DFT results

Crystal; System; Theory; Remark; ETS − E_gas for permeation (TS: highest point of the easiest path through the glass, gas: free-gas reference state) [eV]; Migration energy Em (deepest site to the peak of the lowest-barrier path across the glass) [eV]; Zero-point vibrational energy correction to the permeation barrier height [eV]
SiO2 with an amorphous structure; one CO molecule, at one cell's bottleneck, in a ring of 7 Si and 7 O atoms, centred 2.09 Å from the nearest atom of the undisturbed glass, closest contact C to O 2.57 Å; r²SCAN+rVV10; "not checked against measurements; a learned potential made the glass"; 0.69; 0.99; 0.05